{"formula": "La3Ni4Si2", "sg": "C2/m", "xc": "SevenNet-0 (machine-learned potential)", "formation energy [eV per atom]": -0.61}